* bond scission of adsorbed MoOBr2 that gives MoOBr* and Br* on molybdenum (111): r2SCAN+rVV10//rev-vdW-DF2 (remark: this method puts whole depositions too far uphill) energy of reaction with all species adsorbed separately -0.33 eV
* Si dangling bond with mixed back-bonding (two C, one N) near nitrided-SiO<sub>2</sub>-covered 4H-SiC(11-20), 0.7 Å on the 4H-SiC side of interface 1: HSE06 (remark: one site in one model; this method failed its lab check) position of the +1/0 charge transition level relative to the valence-band maximum of 4H-SiC 1.39 eV, (+1/0) level below EC of 4H-SiC 1.74 eV, Et − Ev (+1/0), a-SiO2 3.92 eV, E_CBM(a-SiO2) − ε(+1/0) 3.55 eV, position of the 0/-1 charge transition level relative to the valence-band maximum of 4H-SiC 2.76 eV, (0/-1) level below EC of 4H-SiC 0.37 eV
* [Cu(C3H4N2)(OH)(H2O)3]⁺ dissolved in water, square pyramidal, doublet, ligand bound by 1 ring N, protonated at ring N; ligand, in any protonation state: pyrazole: ωB97M-V/SMD//B3LYP-D4 with no outer waters HOMO energy -9.780 eV, orbital energy of the possibly diffuse LUMO -0.361 eV, gas-to-solution transfer energy (continuum solvent model) -297.3 kJ mol⁻¹, dipole moment (origin at the center of mass) 6.24 D
* gas-phase dissociative electron attachment e⁻ + TiMeCl3 → TiMeCl2 + Cl⁻: CCSD(T)//ωB97X-D3(BJ) (remark: not checked against measurements; some of this molecule's thresholds have a large triples correction) 0 K thermochemical limit for the reaction 0.81 eV
* dissociation of an isolated HNO3 molecule into NO3 and H⁻ upon capture of a free electron, parent molecule: nitric acid: PBE0-D3(BJ)//ωB97X-D3(BJ) (remark: not checked against measurements) 0 K thermochemical limit for the reaction 3.58 eV
* HfF4(100) surface, reaction Hf* + 4 F* + SiI4(g) → Hf vacancy + HfF3I(g) + SiFI3(g) at a top Hf atom (originally bonded to 6 F), 1.52 nm² slab cell: HSE06-D3(BJ)//r2SCAN+rVV10 (remark: r2SCAN+rVV10 missed its lab check on which materials etch) overall reaction energy per atom removed 3.08 eV
* 1H-MoTe2 monolayer, free-standing, with one top-side Te point vacancy and one Li atom: r2SCAN+rVV10 (remark: not checked against measurements) activation energy for passing through the sheet from above, starting from the landing site 2.46 eV, through-sheet diffusion barrier from below, starting at the landing site 1.90 eV
* amorphous Si3N4 with surface densities of 4.3 NH2 and 4.3 NH per nm², bis(tert-butylimido)bis(dimethylamido)molybdenum adsorbed on a full inhibitor layer of acetic acid (bound by AcOH + NH2* → C2H3O2* + NH3; 4.3 per nm²), less one molecule per cell,, 1.16 nm² periodic slab, gas held at 10 Pa: transition-state theory on ωB97M-V//r2SCAN+rVV10 (remark: not checked against measurements; one patch of a glass that a learned potential made; the slab has a lower form; with estimated vibrations) log10(θ) at adsorption-desorption equilibrium for the intact molecule, 250 °C, reactions ignored -6.0